* Ba$_4$Tl$_3$InP$_4$ [Cm]: DFT (r2SCAN) mean P-site bond distance (CN = 7) 3.117 angstrom